Task: estimate the sX-LDA result for CaIn₂Sb (space group P4/mmm, tetragonal) (remark: doubtful).
Answer: avg. Fermi velocity vF 7.720 10⁵ m/s

Task: estimate the r2SCAN+rVV10 result for CuScSeTe (space group R3m, rhombohedral) (constrained to the CuGaSeTe lattice) (remark: doubtful).
Answer: avg. Fermi velocity vF 1.778 10⁵ m/s